[HSE06 on r²SCAN geometries] amorphous InGaZnO₄ (a-InGaZnO₄), Ga atom (bonded to 5 O; 3.17 Å from the defect) at interstitial H (charge -1; as a hydroxyl; nearest metals In at 2.4 Å, Zn at 2.5 Å, Ga at 2.6 Å, Zn at 2.9 Å and In at 3.0 Å) (remark: such values missed their lab check; a learned potential made the glass; the structure isn't a minimum in HSE06; it may ionize in a larger cell; metals trap two of the electrons, and in HSE06 such forms are almost never as stable as charge +1): C_Q(⁷¹Ga) = -14.9 MHz